Simulation summary

Compound & Symmetry & System & Theory & Result \\
\hline
CoVO$_4$ & Cmmm, No. 65 & +2% biaxial strain in the (100) plane & DFT (PBE) & longest distance from O to its first shell of neighbours 1.959 Å; strain normal to the (100) plane -0.736 % \\
MgZnO$_2$ & Cm, No. 8 & +2% biaxial strain in the (010) plane & DFT (PBEsol) & longest distance from O to its first shell of neighbours 2.005 Å; strain normal to the (010) plane -1.976 % \\
Li$_2$GaAlO$_4$ & Pc, No. 7 & +1% biaxial strain in the (001) plane & DFT (PBEsol) & longest distance from O to its first shell of neighbours 2.045 Å; strain normal to the (001) plane -0.682 % \\
ferroelectric orthorhombic HfO$_2$ & - & +1.6% uniaxial strain along [100] & DFT (PBEsol) & longest distance from O to its first shell of neighbours 2.257 Å; mean transverse strain -0.392 % \\
SnSiO$_4$ & Cmmm, No. 65 & +2.4% biaxial strain in the (001) plane & DFT (PBEsol) & longest distance from O to its first shell of neighbours 2.317 Å; strain normal to the (001) plane -1.467 % \\
TaNb2WO8 & P-1 & -1% uniaxial strain along [010] & r2SCAN meta-GGA & longest distance from O to its first shell of neighbours 2.102 Å; mean transverse strain 0.267 % \\
GeO & Cmc2$_1$, No. 36 & at 2 GPa & rev-vdW-DF2 & longest distance from O to its first shell of neighbours 2.000 Å; change in volume -6.187 % \\
Bi$_4$O$_4$SeTe & C2/m, No. 12 & +3% uniaxial strain along [001] & DFT (PBE) & longest distance from O to its first shell of neighbours 2.429 Å; mean transverse strain -0.921 % \\
WVO$_4$ & Cmmm, No. 65 & - & DFT (PBE) & longest distance from O to its first shell of neighbours 2.025 Å \\
GeSiO$_4$ & Cmmm, No. 65 & +1% uniaxial strain along [100] & DFT (PBE) & longest distance from O to its first shell of neighbours 1.961 Å; mean transverse strain -0.108 % \\
Na2GeO3 & Cmc21 & +2.25% biaxial strain in the (001) plane & DFT (PBEsol) & longest distance from O to its first shell of neighbours 1.836 Å; strain normal to the (001) plane -1.758 % \\
SnPbZrTiO$_6$ & Imm2, No. 44 & +2.4% biaxial strain in the (001) plane & r2SCAN meta-GGA & longest distance from O to its first shell of neighbours 2.126 Å; strain normal to the (001) plane -3.644 % \\